With PW91, we obtain for ordered Hf₀.₇₅Zr₀.₂₅C (space group R-3m) an electronic density of states near the Fermi level (within about 0.4 eV) of 0.152 states/eV per atom.
Calculations on CHfSiTi (space group Pm) with PBE yield an electronic density of states near the Fermi level (within about 0.4 eV) of 0.403 states/eV per atom.
With PBEsol, we obtain for AlB2-type B₂Ta (space group P6/mmm) an electronic density of states near the Fermi level (within about 0.4 eV) of 0.309 states/eV per atom.
Calculations on a neutral interstitial carbon atom in B₈Sc₃Y (space group P6/mmm) (24-atom host supercell) with r2SCAN yield an electronic density of states near the Fermi level (within about 0.4 eV) of 0.266 states/eV per atom.
With PBE, we obtain for Ti substituting for Ta in ScTaC2 (space group R-3m) (1 in 7) an electronic density of states near the Fermi level (within about 0.4 eV) of 0.180 states/eV per atom.
With PBE, we obtain for Sn substituting for Si (next to 3 Ni and 6 Pd) in PdNiSi (space group P31m) (1 in 9) an electronic density of states near the Fermi level (within about 0.4 eV) of 0.234 states/eV per atom.
With r2SCAN, we obtain for ordered Sn₀.₅Ge₀.₂₅Si₀.₂₅ (space group Pmm2) an electronic density of states near the Fermi level (within about 0.4 eV) of 0.066 states/eV per atom.
With PW91, we obtain for a neutral Cu-on-Te antisite in CuBiOTe (space group P4/nmm) (32-atom cell) an electronic density of states near the Fermi level (within about 0.4 eV) of 0.211 states/eV per atom.
With WC, we obtain for LaZn3PbSi (space group P63/mmc) (remark: doubtful) an electronic density of states near the Fermi level (within about 0.4 eV) of 0.473 states/eV per atom.
Calculations on a neutral Ge vacancy (next to 3 Ge and 1 Zn) in ZnGe2SiTe2 (space group R3m) (24-atom cell) with PBE+D3(BJ) yield an electronic density of states near the Fermi level (within about 0.4 eV) of 0.343 states/eV per atom.
Calculations on Mo substituting for V in V2AlO4 (space group I41/amd) (1 in 8) with PBE yield an electronic density of states near the Fermi level (within about 0.4 eV) of 0.345 states/eV per atom, a spin polarisation in the vicinity of the Fermi level of 2.62 %, a net magnetic moment of the simulation cell (spin only) of 0.661 μ_B and a maximum site-projected spin moment of 1.749 μ_B.
With optB88-vdW, we obtain for the neutral palladium vacancy in PdSe (space group P-3m1) (36-atom host supercell) an electronic density of states near the Fermi level (within about 0.4 eV) of 0.571 states/eV per atom.
With PBE, we obtain for In substituting for Ge in TaTi3Si3Ge (space group Pmm2) (1 in 4) an electronic density of states near the Fermi level (within about 0.4 eV) of 0.612 states/eV per atom.
Calculations on substitutional antimony on the germanium site in AlGeMo (space group P3₂12) (1 in every 9 substituted) with revTPSS yield an electronic density of states near the Fermi level (within about 0.4 eV) of 0.483 states/eV per atom.
Calculations on substitutional bismuth on the selenium site (site 3 of 5) in ordered PtSe₁.₂₅Te₀.₇₅ (space group P3m1) (Bi doping level: 6.67%) with PBE+D3(BJ) yield an electronic density of states near the Fermi level (within about 0.4 eV) of 0.318 states/eV per atom.
With PBE, we obtain for LuNi₄P₂ (space group P4₂/mnm) an electronic density of states near the Fermi level (within about 0.4 eV) of 0.678 states/eV per atom.
With PBEsol, we obtain for C₄GeSi₄Sn (space group R3m) an electronic density of states near the Fermi level (within about 0.4 eV) of 0.143 states/eV per atom.
Calculations on a neutral calcium-on-hafnium antisite in CaHf₂MgP₄ (space group P4/mmm) (64-atom host supercell) with LDA yield an electronic density of states near the Fermi level (within about 0.4 eV) of 0.302 states/eV per atom.
With PBE, we obtain for a neutral Zr vacancy (site 5 of 6) in HfZr6C2N5 (space group P1) (28-atom cell) an electronic density of states near the Fermi level (within about 0.4 eV) of 0.218 states/eV per atom.
With PBE, we obtain for substitutional nitrogen on the germanium site in C₃GeSi₄ (space group P-43m) (1 in every 4 substituted) an electronic density of states near the Fermi level (within about 0.4 eV) of 0.051 states/eV per atom.
With r2SCAN, we obtain for substitutional copper on the nickel site in Al₃Ni (space group P-6m2) (Cu doping level: 25%) an electronic density of states near the Fermi level (within about 0.4 eV) of 0.394 states/eV per atom.
Calculations on C15 HfV2 (space group Fd-3m) with SCAN yield an electronic density of states near the Fermi level (within about 0.4 eV) of 2.056 states/eV per atom.
With PBE, we obtain for skutterudite As₁₂LaOs₄ an electronic density of states near the Fermi level (within about 0.4 eV) of 0.303 states/eV per atom.
With PBE+D3(BJ), we obtain for substitutional silicon on the nitrogen site in AlGaNP (space group Pmm2) (Si doping level: 25%) (remark: doubtful: the average over energy may be far from the value at the Fermi level itself, and can even change the other way) an electronic density of states near the Fermi level (within about 0.4 eV) of 0.169 states/eV per atom.
Calculations on a neutral silicon-on-germanium antisite (site 2 of 5) in ordered Sn₀.₂₅Ge₀.₆₂₅Si₀.₁₂₅ (space group R3m) (32-atom host supercell) with PBE yield an electronic density of states near the Fermi level (within about 0.4 eV) of 0.091 states/eV per atom.
With optB86b-vdW, we obtain for substitutional tellurium on the selenium site (next to 3 Zr) in MoSe₄Zr (space group P-6m2) (1 in every 16 substituted) (remark: doubtful: the average over energy may be far from the value at the Fermi level itself, and can even change the other way) an electronic density of states near the Fermi level (within about 0.4 eV) of 0.286 states/eV per atom.
With rev-vdW-DF2, we obtain for substitutional boron on the carbon site (site 1 of 2) in CGe₂Si₃ (space group Cm) (1 in every 6 substituted) an electronic density of states near the Fermi level (within about 0.4 eV) of 0.086 states/eV per atom.
Calculations on ordered Si₀.₅Ge₀.₅ (space group Iba2) with PBEsol yield an electronic density of states near the Fermi level (within about 0.4 eV) of 0.148 states/eV per atom.
With PBE, we obtain for In substituting for Al (next to 8 Al, 2 Ta and 2 Ti) in TiTaNbAl9 (space group Fmm2) (11.1% In) an electronic density of states near the Fermi level (within about 0.4 eV) of 0.279 states/eV per atom.
With PBE, we obtain for Zn substituting for Ga (next to 3 As and 1 Sb) in Ga3AsSb2 (space group P3m1) (1 in 12) an electronic density of states near the Fermi level (within about 0.4 eV) of 0.139 states/eV per atom.
With PBE, we obtain for HfOs (space group R-3m) (at a (111) biaxial strain of +2%) an electronic density of states near the Fermi level (within about 0.4 eV) of 0.163 states/eV per atom.
Calculations on ordered Sn₀.₂₅Ge₀.₇₅ (space group P-4m2) with r2SCAN yield an electronic density of states near the Fermi level (within about 0.4 eV) of 0.047 states/eV per atom and a ΔE_mix vs. Fd-3m Ge and Fd-3m Sn of 48.93 meV atom⁻¹.